Ni at the grain boundary of a Σ3 (112)[1-10] symmetric tilt bicrystal of fcc Cu (substituting for Cu, 1.6 solute atoms per nm²) was studied in r²SCAN + Landauer transport (remark: this method missed its lab check on pure metals' clean boundaries; the solute hardly binds there; the solute's site lies off the boundary plane; may not be converged), where its added area-specific resistance vs. the undoped boundary equals 0.016 fΩ m², its areal resistance equals 0.121 fΩ m², its mean electron reflection probability equals 12.0 % and its conductance per area from the Landauer formula equals 0.9910 ×10¹⁵ S/m².